Nb2Ca4O9 (space group P3c1), element: O | harmonic phonons in HSE06 (as a correction to r²SCAN's) | HSE06 rms displacement of O along one axis at 0 K: 0.0581 Å | HSE06 rms displacement of O along one axis at 298 K: 0.087 Å
NbPaO5 (space group Pbcm), element: O | harmonic phonons in HSE06 (as a correction to r²SCAN's) | HSE06 rms displacement of O along one axis at 0 K: 0.0605 Å | HSE06 rms displacement of O along one axis at 298 K: 0.092 Å
Li16O7 (space group Fm-3m), element: O | harmonic phonons in HSE06 (as a correction to r²SCAN's) | HSE06 rms displacement of O along one axis at 0 K: 0.0565 Å | HSE06 rms displacement of O along one axis at 298 K: 0.077 Å